Simulation summary

We ran hybrid DFT (HSE06) on CsK₂Nb₂O₈Y (P3̄m1, trigonal) (remark: doubtful: it includes the strain energy of another functional's geometry) and found that its formation energy referenced to the P3̄m1 phases of K₃YNb₂O₈ and Cs₃YNb₂O₈ is -13.30 meV atom⁻¹.

We ran SevenNet-l3i5 (machine-learned potential) on Cs₂KNb₂O₈Y (P3m1, trigonal) (remark: doubtful: the cell and its end members may not have kept one structure) and found that its formation energy referenced to the P3̄m1 phases of K₃YNb₂O₈ and Cs₃YNb₂O₈ is -1.330 meV atom⁻¹.